{"formula": "the gas-phase dissociative ionization e⁻ + Ni(EtCp)H → NiH + EtCp⁺ + 2 e⁻", "xc": "B2GP-PLYP-D3(BJ)//ωB97X-D3(BJ)", "remark": "not checked against measurements; spin-contaminated; a ground state's spin is unsure", "thermochemical threshold energy at 0 K [eV]": 10.90}
{"formula": "gas-phase ion-pair formation e⁻ + GeMe(SiH3) → GeMe⁺ + SiH3⁻ + e⁻", "xc": "r²SCAN-D4//ωB97X-D3(BJ)", "remark": "not checked against measurements", "thermochemical threshold energy at 0 K [eV]": 8.12}
{"formula": "process TiCl4(CO)(g) + e⁻ → TiCl3(CO)(g) + Cl⁺(g) + 2e⁻", "xc": "r²SCAN-D4//ωB97X-D3(BJ)", "remark": "not checked against measurements", "thermochemical threshold energy at 0 K [eV]": 16.57}
{"formula": "the gas-phase dissociative electron attachment e⁻ + BMe2(OH) → BMe2⁻ + OH", "xc": "r²SCAN-D4//ωB97X-D3(BJ)", "remark": "not checked against measurements", "thermochemical threshold energy at 0 K [eV]": 6.27}
{"formula": "gas-phase dissociative ionization e⁻ + FeCpH(CO) → FeCpH⁺ (rearranged) + CO + 2 e⁻", "xc": "PBE0-D3(BJ)//ωB97X-D3(BJ)", "remark": "not checked against measurements", "thermochemical threshold energy at 0 K [eV]": 8.60}
{"formula": "the gas-phase dissociative ionization e⁻ + W(PH3) → W + PH3⁺ + 2 e⁻", "xc": "ωB97M-V//ωB97X-D3(BJ)", "remark": "not checked against measurements; includes a large, rough spin-orbit shift; a ground state's spin is unsure; the neutral has a lower form", "thermochemical threshold energy at 0 K [eV]": 10.82}
{"formula": "gas-phase formation of the bare Mo⁺ ion via e⁻ + Mo(C6H6) → Mo⁺ + C6H6 + 2e⁻", "xc": "ωB97M-V//ωB97X-D3(BJ)", "remark": "not checked against measurements", "thermochemical threshold energy at 0 K [eV]": 8.09}
{"formula": "gas-phase dissociative ionization e⁻ + RhCp(N2) → RhCp + N2⁺ + 2 e⁻", "xc": "r²SCAN-D4//ωB97X-D3(BJ)", "remark": "not checked against measurements; a ground state's spin is unsure", "thermochemical threshold energy at 0 K [eV]": 16.77}
{"formula": "electron-induced heterolytic cleavage SiF2(OSiH3) → SiF(OSiH3)⁺ + F⁻ in the gas phase", "xc": "ωB97M-V//ωB97X-D3(BJ)", "remark": "not checked against measurements", "thermochemical threshold energy at 0 K [eV]": 10.56}
{"formula": "gas-phase ion-pair formation e⁻ + Hf(SiMe3)Cl3 → HfCl3⁻ + SiMe3⁺ + e⁻", "xc": "B2GP-PLYP-D3(BJ)//ωB97X-D3(BJ)", "remark": "not checked against measurements", "thermochemical threshold energy at 0 K [eV]": 7.63}
{"formula": "gas-phase dissociative ionization e⁻ + ZnMe(CF3) → ZnMe + CF3⁺ + 2 e⁻", "xc": "PBE0-D3(BJ)//ωB97X-D3(BJ)", "remark": "not checked against measurements", "thermochemical threshold energy at 0 K [eV]": 12.11}
{"formula": "gas-phase dissociative electron attachment e⁻ + Mo(NtBu)2(OH)2 → Mo(NtBu)2(OH)⁻ + OH", "xc": "B2GP-PLYP-D3(BJ)//ωB97X-D3(BJ)", "remark": "not checked against measurements", "thermochemical threshold energy at 0 K [eV]": 3.27}
{"formula": "electron-induced heterolytic cleavage LaH2(NH2) → LaH(NH2)⁺ + H⁻ in the gas phase", "xc": "ωB97M-V//ωB97X-D3(BJ)", "remark": "not checked against measurements", "thermochemical threshold energy at 0 K [eV]": 7.37}
{"formula": "the gas-phase dissociative ionization e⁻ + ZrCl4(py) → ZrCl4 + pyridine⁺ + 2 e⁻", "case": "py: pyridine", "xc": "r²SCAN-D4//ωB97X-D3(BJ)", "remark": "not checked against measurements", "thermochemical threshold energy at 0 K [eV]": 9.75}
{"formula": "gas-phase dissociative electron attachment e⁻ + PMe → P⁻ + CH3", "xc": "ωB97M-V//ωB97X-D3(BJ)", "remark": "not checked against measurements", "thermochemical threshold energy at 0 K [eV]": 2.01}
{"formula": "gas-phase ion-pair formation e⁻ + TiF4(PMe3) → TiF4⁻ + PMe3⁺ + e⁻", "xc": "r²SCAN-D4//ωB97X-D3(BJ)", "remark": "not checked against measurements", "thermochemical threshold energy at 0 K [eV]": 7.06}
{"formula": "the gas-phase dissociative ionization e⁻ + BF3(NHMe2) → BF2(NHMe2)⁺ + F + 2 e⁻", "xc": "CCSD(T)//ωB97X-D3(BJ)", "remark": "not checked against measurements", "thermochemical threshold energy at 0 K [eV]": 12.33}
{"formula": "gas-phase dissociative electron attachment e⁻ + AlCl(NMe2) → Al(NMe2) + Cl⁻", "xc": "PBE0-D3(BJ)//ωB97X-D3(BJ)", "remark": "not checked against measurements", "thermochemical threshold energy at 0 K [eV]": -0.09}
{"formula": "process MoO2Cl(NH2)(g) + e⁻ → MoOCl(NH2)(g) + O⁺(g) + 2e⁻", "xc": "PBE0-D3(BJ)//ωB97X-D3(BJ)", "remark": "not checked against measurements; a ground state's spin is unsure", "thermochemical threshold energy at 0 K [eV]": 20.09}
{"formula": "process CH2Br(g) + e⁻ → CH2(g) + Br⁺(g) + 2e⁻", "xc": "B2GP-PLYP-D3(BJ)//ωB97X-D3(BJ)", "remark": "not checked against measurements", "thermochemical threshold energy at 0 K [eV]": 15.00}
{"formula": "the gas-phase dissociative electron attachment e⁻ + Ga(EtCp) → Ga + EtCp⁻", "xc": "CCSD(T)//ωB97X-D3(BJ)", "remark": "not checked against measurements", "thermochemical threshold energy at 0 K [eV]": 1.88}
{"formula": "gas-phase dissociative ionization e⁻ + Ru(MeCp)2 → Ru(MeCp)⁺ + MeCp + 2 e⁻", "xc": "B2GP-PLYP-D3(BJ)//ωB97X-D3(BJ)", "remark": "not checked against measurements", "thermochemical threshold energy at 0 K [eV]": 11.71}
{"formula": "dissociative electron attachment to gas-phase SiH(NCO) yielding H⁻ and Si(NCO)", "xc": "ωB97M-V//ωB97X-D3(BJ)", "remark": "not checked against measurements", "thermochemical threshold energy at 0 K [eV]": 2.37}
{"formula": "electron-induced cleavage of a free Zn(NCO)2 molecule into neutral Zn(NCO), the NCO⁺ fragment ion and 2 outgoing electrons", "xc": "B2GP-PLYP-D3(BJ)//ωB97X-D3(BJ)", "remark": "not checked against measurements", "thermochemical threshold energy at 0 K [eV]": 16.20}
{"formula": "gas-phase DI process e⁻ + YO(OH) → 2e⁻ + YO⁺ + OH", "xc": "B2GP-PLYP-D3(BJ)//ωB97X-D3(BJ)", "remark": "not checked against measurements", "thermochemical threshold energy at 0 K [eV]": 10.67}
{"formula": "gas-phase dissociative ionization e⁻ + BMe3(NMe3) → BMe3⁺ + NMe3 + 2 e⁻", "xc": "r²SCAN-D4//ωB97X-D3(BJ)", "remark": "not checked against measurements", "thermochemical threshold energy at 0 K [eV]": 10.07}
{"formula": "gas-phase DI process e⁻ + AsCl2(SH) → 2e⁻ + AsCl2⁺ + SH", "xc": "B2GP-PLYP-D3(BJ)//ωB97X-D3(BJ)", "remark": "not checked against measurements", "thermochemical threshold energy at 0 K [eV]": 11.06}
{"formula": "the gas-phase dissociative ionization e⁻ + Sb(NMe2) → Sb + NMe2⁺ + 2 e⁻", "xc": "CCSD(T)//ωB97X-D3(BJ)", "remark": "not checked against measurements; a ground state's spin is unsure; the ion is taken intact, though it has a lower isomer", "thermochemical threshold energy at 0 K [eV]": 10.74}
{"formula": "polar dissociation of an isolated Mg(NH2)2 molecule to Mg(NH2)⁺ and NH2⁻ by electron impact", "xc": "r²SCAN-D4//ωB97X-D3(BJ)", "remark": "not checked against measurements", "thermochemical threshold energy at 0 K [eV]": 9.99}
{"formula": "gas-phase ion-pair formation e⁻ + MoO2Cl(NEt2) → MoOCl(NEt2)⁺ + O⁻ + e⁻", "xc": "B2GP-PLYP-D3(BJ)//ωB97X-D3(BJ)", "remark": "not checked against measurements; spin-contaminated", "thermochemical threshold energy at 0 K [eV]": 12.80}
{"formula": "gas-phase dissociative ionization e⁻ + AuMe(N2) → Au(N2)⁺ (rearranged) + CH3 + 2 e⁻", "xc": "r²SCAN-D4//ωB97X-D3(BJ)", "remark": "not checked against measurements", "thermochemical threshold energy at 0 K [eV]": 11.63}
{"formula": "the gas-phase dissociative electron attachment e⁻ + MoCl3(NMe2) → MoCl2(NMe2)⁻ + Cl", "xc": "ωB97M-V//ωB97X-D3(BJ)", "remark": "not checked against measurements", "thermochemical threshold energy at 0 K [eV]": 1.98}